DFT results

[rigid-ion Morse (force field)] GeSiO4 (space group P-421m), +1.5% uniaxial strain along [001]: energy relative to the unstrained structure = 2.626 meV/atom, uniaxial tensile stress (negative in compression) = 6.275 GPa
[DFT-PBEsol] HfZrTi2O8 (space group Pmm2), +3.6% uniaxial strain along [001], other dimensions held: energy relative to the unstrained structure = 10.81 meV/atom, uniaxial tensile stress (negative in compression) = 7.462 GPa
[r2SCAN+D4] Te-I, +1% strain applied along the [1-100] axis: energy relative to the unstrained structure = 0.130 meV/atom, uniaxial tensile stress (negative in compression) = 0.161 GPa
[DFT-PBE] monoclinic cadmium tungsten molybdenum oxide (Cd2WMoO8) (space group P2, monoclinic), +1.2% strain applied along the [001] axis: energy relative to the unstrained structure = 0.815 meV/atom, uniaxial tensile stress (negative in compression) = 1.631 GPa
[GFN1-xTB (tight binding)] orthorhombic ordered Sn0.4Si0.1Ge0.5 (space group Imm2, orthorhombic), uniaxial strain ∥ [010]: +3%, transverse dimensions constant: energy relative to the unstrained structure = 7.012 meV/atom, uniaxial tensile stress (negative in compression) = 2.658 GPa
[SevenNet-l3i5+D3(BJ) (machine-learned potential)] Cd5HgZn2Se8 (space group P3m1), +2% uniaxial strain along [0001]: energy relative to the unstrained structure = 2.011 meV/atom, uniaxial tensile stress (negative in compression) = 1.206 GPa
[DFT-PBEsol] monoclinic ordered Si0.5Ge0.5 (space group Cm, monoclinic), biaxially strained by -3% in the (010) plane, cell otherwise fixed (remark: doubtful): energy relative to the unstrained structure = 26.34 meV/atom
[rigid-ion Morse (force field)] K2NiF4-type Sr2ZrO4, uniaxial strain ∥ [110]: +1%, transverse dimensions constant: energy relative to the unstrained structure = 1.046 meV/atom, uniaxial tensile stress (negative in compression) = 2.102 GPa
[PET-OMat-S (machine-learned potential)] Ruddlesden-Popper Sr2TiO4, under biaxial strain of -2% in the (110) plane: energy relative to the unstrained structure = 9.322 meV/atom, average in-plane stress (tensile positive) = -5.558 GPa
[GFN1-xTB (tight binding)] NaCl-type InAs, under biaxial strain of +1.6% in the (111) plane: energy relative to the unstrained structure = -1.100 meV/atom, average in-plane stress (tensile positive) = -0.080 GPa
[DFT-PBE] TiMo5 (space group P4/mmm), +2% uniaxial strain along [100], other dimensions held: energy relative to the unstrained structure = 6.804 meV/atom, uniaxial tensile stress (negative in compression) = 7.468 GPa
[GFN1-xTB (tight binding)] tetragonal cobalt nickel silicide (Co3NiSi8) (space group I4/mmm, tetragonal), under biaxial strain of +0.75% in the (001) plane: energy relative to the unstrained structure = 0.698 meV/atom, average in-plane stress (tensile positive) = 1.096 GPa
[PBE+D3(BJ)] NaCl-type LaAs, biaxially strained by -3.6% in the (001) plane, cell otherwise fixed: energy relative to the unstrained structure = 51.14 meV/atom, average in-plane stress (tensile positive) = -8.684 GPa
[r2SCAN+rVV10] monoclinic HfGe2SiO8 (space group Pm, monoclinic), under biaxial strain of -1.6% in the (001) plane (remark: doubtful: it includes the strain energy of another functional's geometry): energy relative to the unstrained structure = 3.400 meV/atom
[GFN1-xTB (tight binding)] monoclinic palladium nickel silicide (PdNi3Si4) (space group Pm, monoclinic), -1.2% strain applied along the [001] axis (remark: doubtful: it relaxed to a cell whose proportions differ from the given one's by over 8%): energy relative to the unstrained structure = 0.321 meV/atom, uniaxial tensile stress (negative in compression) = -0.712 GPa
[DFT-PBEsol] Pb2Sn2TeSSe2 (space group P4/mmm), +0.75% biaxial strain in the (100) plane: energy relative to the unstrained structure = 0.938 meV/atom, average in-plane stress (tensile positive) = 0.705 GPa
[DFT-PBEsol] monoclinic yttrium scandium gallium nitride (YSc5GaN7) (space group Cm, monoclinic), under biaxial strain of +2.4% in the (001) plane: energy relative to the unstrained structure = 15.68 meV/atom, average in-plane stress (tensile positive) = 8.757 GPa
[DFT-PBEsol] tetragonal ordered Na0.4Li0.6F (space group I4/mmm, tetragonal), biaxially strained by +3% in the (001) plane, cell otherwise fixed: energy relative to the unstrained structure = 6.709 meV/atom, average in-plane stress (tensile positive) = 3.278 GPa
[DFT (r2SCAN)] ScAlN2 (space group P3m1), +0.75% uniaxial strain along [0001]: energy relative to the unstrained structure = 0.272 meV/atom, uniaxial tensile stress (negative in compression) = 0.973 GPa
[SevenNet-0 (machine-learned potential)] monoclinic tin lead silicide (Sn2PbSi5) (space group Pm, monoclinic), under biaxial strain of +3.6% in the (001) plane: energy relative to the unstrained structure = 12.56 meV/atom, average in-plane stress (tensile positive) = 1.905 GPa
[DFT (r2SCAN)] TaSi5C6 (space group P3m1), -2.4% biaxial strain in the (11-20) plane, other dimensions held (remark: doubtful): energy relative to the unstrained structure = 23.81 meV/atom
[DFT-PBE] trigonal cesium rubidium hafnium fluoride (CsRbHfF6) (space group P3m1, trigonal), +3% strain applied along the [11-20] axis: energy relative to the unstrained structure = 1.321 meV/atom, uniaxial tensile stress (negative in compression) = 0.695 GPa
[MACE-MPA-0 (machine-learned potential)] hexagonal MoSiC2 (space group P6_3mc, hexagonal), under biaxial strain of +2% in the (0001) plane: energy relative to the unstrained structure = 7.981 meV/atom, average in-plane stress (tensile positive) = 5.399 GPa
[PET-OMat-S+D3(BJ) (machine-learned potential)] tetragonal ordered Ga0.5Al0.5Bi (space group P-4m2, tetragonal), +2% strain applied along the [001] axis: energy relative to the unstrained structure = 1.641 meV/atom, uniaxial tensile stress (negative in compression) = 0.816 GPa
[PET-OMat-S (machine-learned potential)] monoclinic Ga5AlP3As3 (space group Cm, monoclinic), +2% strain applied along the [100] axis: energy relative to the unstrained structure = 2.363 meV/atom, uniaxial tensile stress (negative in compression) = 1.740 GPa
[MACE-MPA-0 (machine-learned potential)] Sc3TaO7 (space group C2221), -2% biaxial strain in the (001) plane: energy relative to the unstrained structure = 7.968 meV/atom, average in-plane stress (tensile positive) = -5.432 GPa
[rev-vdW-DF2] Sc2GeSb2Se7 (space group P-3m1), +1.5% biaxial strain in the (0001) plane: energy relative to the unstrained structure = 3.321 meV/atom, average in-plane stress (tensile positive) = 1.412 GPa
[MACE-MPA-0 (machine-learned potential)] T-phase AgNbO3, under biaxial strain of +1% in the (001) plane: energy relative to the unstrained structure = 2.294 meV/atom, average in-plane stress (tensile positive) = 2.849 GPa
[SevenNet-0 (machine-learned potential)] R-phase BiFeO3, under biaxial strain of -1.5% in the (0001) plane: energy relative to the unstrained structure = 3.617 meV/atom, average in-plane stress (tensile positive) = -2.963 GPa
[MACE-MPA-0 (machine-learned potential)] strontium hafnium telluride (SrHfTe6), two-dimensional crystal, both in-plane lattice constants changed by +2%: energy relative to the unstrained structure = 8.050 meV/atom, average in-plane stress σ_2D (+ tensile, − compressive) = 2.579 N/m
[MACE-MPA-0 (machine-learned potential)] monoclinic ordered In0.75Ga0.25N (space group Pm, monoclinic), uniaxial strain ∥ [010]: +3%, transverse dimensions constant: energy relative to the unstrained structure = 7.968 meV/atom, uniaxial tensile stress (negative in compression) = 5.557 GPa
[SevenNet-l3i5+D3(BJ) (machine-learned potential)] orthorhombic HfF2I2 (space group Cmmm, orthorhombic), -0.8% strain applied along the [100] axis: energy relative to the unstrained structure = 0.961 meV/atom, uniaxial tensile stress (negative in compression) = -1.252 GPa